Calculated properties

Compound	Space group	System	Method	Remark	Formation energy [eV]
IrSnU	P-62m	neutral Ir-on-U antisite (IrU), 27-atom supercell, referenced to the pure elements	DFT (r2SCAN)	doubtful: it includes the strain energy of another functional's geometry	2.36
CaMgSc2Zn4	R-3m	neutral Sc-on-Zn antisite (ScZn) (next to 3 Ca, 1 Mg, 4 Sc and 6 Zn), 32-atom supercell, referenced to the pure elements	DFT (r2SCAN)	-	1.40
AlPSSi	-	neutral Si-on-Al antisite (SiAl) in a sheet, 48-atom supercell, referenced to the pure elements	DFT-PBEsol	-	2.31
AuLa2MnN	P4/mmm	neutral N vacancy (VN), 30-atom supercell, referenced to the pure elements	DFT (r2SCAN)	-	3.44
Pb4SnSe4Te	Cm	neutral Sn-on-Se antisite (site 2 of 4), 30-atom cell, from the pure elements	PET-OMat-S (machine-learned potential)	-	2.46
MgLa2Zn3In4	P-4m2	neutral Zn-on-In antisite (site 1 of 3), 30-atom cell, from the pure elements	hybrid DFT (HSE06)	doubtful: it includes the strain energy of another functional's geometry	0.23
škáchaite (C2CaCoO6)	-	neutral C vacancy (VC), 40-atom supercell, referenced to the pure elements	DFT-PBEsol	-	4.58
C2Ga2Mo3V	P3m1	neutral Mo vacancy (Vac_Mo) (site 2 of 3), 32-atom supercell, referenced to the pure elements	SCAN	doubtful: it includes the strain energy of another functional's geometry	1.08